When neutral La_Ti in Ti₂LaSrO₆ (I4̄2m) (40-atom host supercell, chemical potentials taken from the elemental phases) is calculated with r²SCAN (remark: doubtful: the cell, or its vacuum, may be too small for this result), the defect formation enthalpy ΔH_f is 2.97 eV.
We ran MS1 on a neutral N vacancy (next to 3 Mo and 3 Nb) in ZrNb2MoN4 (P3m1) (32-atom cell, from the pure elements) (remark: doubtful: it includes the strain energy of another functional's geometry) and found that its defect formation enthalpy ΔH_f is 1.05 eV.
We ran GGA-PBEsol on neutral Cu_Sb (site 1 of 3) in Cu₁₁Sb₃ (Pm) (28-atom host supercell, Cu-rich regime) and found that its defect formation enthalpy ΔH_f is 0.28 eV.
We ran SevenNet-l3i5 (machine-learned potential) on neutral V_O in bismuth niobate (BiNbO₄) (I4₁/a) (24-atom host supercell, chemical potentials taken from the elemental phases) and found that its defect formation enthalpy ΔH_f is 5.22 eV.
We ran TM on neutral V_Bi in Bi₂Zr₆Mg (P31m) (27-atom host supercell, chemical potentials taken from the elemental phases) (remark: doubtful: it includes the strain energy of another functional's geometry) and found that its defect formation enthalpy ΔH_f is 3.99 eV.
We ran LAK on neutral Al_In (next to 2 As and 2 P) in Al₃In₃P₂As₄ (C222) (24-atom host supercell, chemical potentials taken from the elemental phases) (remark: doubtful: it includes the strain energy of another functional's geometry) and found that its defect formation enthalpy ΔH_f is -0.44 eV.
When a neutral Ga-on-Li antisite (site 1 of 2) in Cs2Li3GaO4 (Ibam) (40-atom cell, from the pure elements) is calculated with GGA-PBEsol, the defect formation enthalpy ΔH_f is 3.74 eV.
When neutral V_C (site 4 of 4) in GeSi₃C₃Sn (C2) (32-atom host supercell, chemical potentials taken from the elemental phases) is calculated with HSE, the defect formation enthalpy ΔH_f is 2.50 eV.